Q: What does r²SCAN with HSE06 band edges give for Zr on La's site in La2ScAlO6 (P21/c)?
A: The number of unpaired spins in charge state +1 is 0.00, the number of unpaired spins in charge state 0 is 1, the number of unpaired spins in charge state -1 is 2, the number of unpaired spins in charge state -2 is 1 and the number of unpaired spins in charge state -3 is 0.00.

Task: estimate the r²SCAN+rVV10 with HSE06 band edges result for Br<sub>i</sub> in LiCaYBr<sub>6</sub> (P-31c).
Answer: number of unpaired spins in charge state +1 0.00, number of unpaired spins in charge state 0 1 and number of unpaired spins in charge state -1 0.00

Q: What does r²SCAN+rVV10 with HSE06 band edges give for Se on Sb's site in Sb2TeSe2 (R3m) (site 3a at 0 0 0)?
A: The number of unpaired spins in charge state +1 is 0.00, the number of unpaired spins in charge state 0 is 1 and the number of unpaired spins in charge state -1 is 0.00.

Q: What does r²SCAN+rVV10 with HSE06 band edges give for Cl on O's site in C9H5CrNO4 (P21/c) (site 4e at 0.45 0.62 0.05)?
A: The number of unpaired spins in charge state +1 is 0.00, the number of unpaired spins in charge state 0 is 1 and the number of unpaired spins in charge state -1 is 0.00.

Task: estimate the r²SCAN with HSE06 band edges result for V<sub>P</sub> in HgGa<sub>4</sub>P<sub>4</sub>Se (R3m) (site 3a at 0 0 0.05) (remark: further charges may be stable).
Answer: number of unpaired spins in charge state +1 0.00, number of unpaired spins in charge state 0 1, number of unpaired spins in charge state -1 0.00, number of unpaired spins in charge state -2 1 and number of unpaired spins in charge state -3 0.00

Q: What does r²SCAN with HSE06 band edges give for Ti<sub>Ta</sub> in 6H-Ba<sub>4</sub>Ta<sub>2</sub>O<sub>9</sub> (P6<sub>3</sub>/m)?
A: The number of unpaired spins in charge state +1 is 0.00, the number of unpaired spins in charge state 0 is 1 and the number of unpaired spins in charge state -1 is 0.00.

Q: What does r²SCAN with HSE06 band edges give for La on Ba's site in BaPd(SO4)2 (C2/m)?
A: The number of unpaired spins in charge state +1 is 0.00 and the number of unpaired spins in charge state 0 is 1.

Q: What does r²SCAN with HSE06 band edges give for Nb<sub>Zr</sub> in tetragonal zirconium dioxide?
A: The number of unpaired spins in charge state +1 is 0.00, the number of unpaired spins in charge state 0 is 1 and the number of unpaired spins in charge state -1 is 2.

Task: estimate the r²SCAN+rVV10 with HSE06 band edges result for F on S's site in BiInS3 (P21/m) (site 2e at 0.43 0.25 0.15) (remark: further charges may be stable).
Answer: number of unpaired spins in charge state +1 0.00 and number of unpaired spins in charge state 0 1

Task: estimate the r²SCAN with HSE06 band edges result for W on Ta's site in Sr2RhTaO6 (I4/m).
Answer: number of unpaired spins in charge state +1 0.00, number of unpaired spins in charge state 0 1 and number of unpaired spins in charge state -1 0.00

Task: estimate the r²SCAN+rVV10 with HSE06 band edges result for Te<sub>i</sub> in ordered CdTe<sub>0.5</sub>Se<sub>0.5</sub> (P-4m2).
Answer: number of unpaired spins in charge state +2 0.00, number of unpaired spins in charge state +1 1 and number of unpaired spins in charge state 0 0.00

Task: estimate the r²SCAN with HSE06 band edges result for V<sub>O</sub> in Sr<sub>2</sub>O(CN<sub>2</sub>) (R-3m) (remark: further charges may be stable).
Answer: number of unpaired spins in charge state +2 0.00, number of unpaired spins in charge state +1 1 and number of unpaired spins in charge state 0 0.00